Simulation summary

r2SCAN meta-GGA run on ZrSnS4, sheet, on the lattice of ZrSnSe4 finished: electron affinity = 6.32 eV
HSE06@PBE run on Ge2SiP3, free-standing 2D crystal, biaxial strain ε_∥ = +3% finished: electron affinity = 3.96 eV
r2SCAN meta-GGA run on HgVSe2S, sheet, on the lattice of HgPSe2S finished: electron affinity = 4.92 eV
DFT-LDA run on SnGeSe2, free-standing 2D crystal, +2% uniaxial strain along the shortest lattice vector, other dimensions fixed (remark: doubtful: the k-points may have missed a band edge, or a crossing of bands) finished: electron affinity = 3.81 eV
r2SCAN+rVV10 run on ZrNBr, free-standing 2D crystal finished: electron affinity = 4.39 eV
DFT (PBEsol) run on PbSe, free-standing 2D crystal, biaxial strain ε_∥ = -1.2% finished: electron affinity = 3.22 eV
DFT-LDA run on SnPtSe4, sheet, +1% biaxial strain in its plane finished: electron affinity = 4.89 eV
rVV10 run on Bi2Ga2As3Br3, free-standing 2D crystal, same cell size and shape as Bi2In2As3Br3 (remark: doubtful) finished: electron affinity = 5.27 eV
DFT-LDA run on SnGeSeTe, free-standing 2D crystal (remark: doubtful) finished: electron affinity = 3.66 eV
HSE06 hybrid DFT run on HfZrSnS6, free-standing 2D crystal finished: electron affinity = 5.71 eV
PBEsol+SOC run on AgBr, sheet finished: electron affinity = 4.57 eV
DFT (PBE) run on ZrSeS, free-standing 2D crystal finished: electron affinity = 5.17 eV